With B3LYP-D4/C-PCM, we obtain for the first-order saddle point for OH⁻-induced cleavage of the Ti-O bond of Ti(OH)3-OTi(OH)3 (TiO2 cluster), in water (no further explicit waters, etchant at 1 mol/L, hydrolysis; at this point: Ti-O breaks) a r(Ti–O_leaving) of 2.862 Å and an abs(ν_imag) of 102 1/cm.